Simulation summary

- AlP/AlGaP (Al content 43.75%), strained to Al0.5625Ga0.4375P (001): HSE06 with spin–orbit coupling electron barrier from the first layer into the second 0.341 eV, hole barrier from the first layer into the second -0.345 eV, calculated first layer's gap 2.23 eV, calculated second layer's gap 2.23 eV
- hexagonal MoSe2 (0001) covered by palmierite-type Sr3V2O8 (0001): r2SCAN+rVV10 work of separation 0.383 J/m², shortest distance across 3.29 Å, interface dipole -0.487 eV
- fcc Cu (111) covered by cubic LaPd3 (111): r2SCAN+rVV10 work of separation 2.80 J/m², shortest distance across 2.48 Å, contact potential -1.31 eV
- orthorhombic SrGa2Te4 (010) covered by hexagonal InN (10-10): r2SCAN+rVV10 work of separation 0.910 J/m², shortest distance across 2.49 Å, interface dipole 1.28 eV
- cubic NiAl (110)/cubic In2O3 (110) Schottky contact: r2SCAN+rVV10 with HSE06 band edges (remark: this method failed a lab check: a barrier's change between two metals on one substrate) electron barrier -0.468 eV, hole barrier 3.07 eV
- P63/mmc MoS2(0001) on P21/c Ba3P14(011): r2SCAN+rVV10 work of separation 0.0476 J/m², shortest distance across 3.12 Å, interface dipole 1.11 eV
- F-43m HoAuSn(110) on I-42d CuGaSe2(110): r2SCAN+rVV10 work of separation 1.35 J/m², shortest distance across 2.45 Å, interface dipole -0.725 eV
- orthorhombic Ca2SiO4 (010) covered by hexagonal V2AlC (0001): r2SCAN+rVV10 shortest distance across 2.04 Å, interface dipole 3.58 eV